First-principles data

formula, space group, case, functional, calculated Eg^dir [eV]
CaPbHfTiO6, I-4, "+2% biaxial strain in the (110) plane, other dimensions held", PBE, 2.641